Calculated properties

## CaMg2Ga2 (space group I4/mmm)
PET-OMat-S (machine-learned potential) results
lowest optical phonon frequency at Γ (imaginary shown as negative): 95.54 cm-1

## Zn3PCl3 (space group Pm)
HSE06 results
ΔEf: -0.95 eV atom⁻¹